Simulation summary

An O atom (bonded to 1 In, 1 Ga and 1 Zn at 1.81 to 2.14 Å) in underdense amorphous InGaZnO4 of density 4.75 g/cm³ (defect-free, melt-quenched sample 4) was studied in LAK on r²SCAN geometries (remark: such values missed their lab check; a learned potential made the glass), where its quadrupole coupling C_Q of ¹⁷O equals 5.13 MHz.